Task: estimate the a mean-field microkinetic model on rev-vdW-DF2 (worse than guessing on published processes) result for CoSi growth by thermal ALD on mixed Co/Si-terminated CoSi(100) with the pulse sequence Co(C5H5)(CO)2–Si2Cl6–H2 (doses: 10 Pa for 2 s then 100 Pa for 10 s then 100 Pa for 10 s, with 5 s purges) (remark: this model missed its lab check; growth from the precursor alone may be false; the model has no sink for the precursor's carbon, so any that stays limits growth; some by-products' volatility is assumed; self-limited growth, with solid SiC favoured).
Answer: net growth per cycle (GPC) of Co at 300 °C 0.23 atoms/nm² and net growth per cycle (GPC) of Si at 300 °C 0.23 atoms/nm²

Q: What does a mean-field microkinetic model on optB88-vdW//rev-vdW-DF2 (worse than guessing on published processes) give for thermal ALD of CoSi2 on Si-terminated CoSi2(111) using Co(iPr-amd)2 followed by Si3H8 (doses: 10 Pa for 2 s then 100 Pa for 10 s, with 5 s purges, iPr-amd: N,N'-diisopropylacetamidinate) (remark: this model missed its lab check; growth from the precursor alone may be false; the precursor already loosens a ligand as it lands; the model has no sink for the precursor's carbon, so any that stays limits growth; saturation is unsure, as dense layers rebuild the surface; no growth of CoSi2, with solid C favoured; that may be false, as this functional puts deposition too far uphill; not yet steady)?
A: The net growth per cycle (GPC) of Co at 100 °C is 0.00 atoms/nm² and the net growth per cycle (GPC) of Si at 100 °C is 0.0084 atoms/nm².